LiNd5S8 in I-4 was studied in HSE06 (remark: 4f levels left out), where its theoretical bandgap energy equals 2.69 eV.
rubidium lead bromide in Pnma, #62 was studied in HSE06, where its theoretical bandgap energy equals 3.61 eV.
Within r2SCAN, the (310) surface of CaBiS2I in C2/m is found to have a surface energy of 0.27 J/m^2.
Within r2SCAN, pyrite-type MgSe2 is found to have a shear modulus μ of 34 GPa and a Young's modulus of 84 GPa.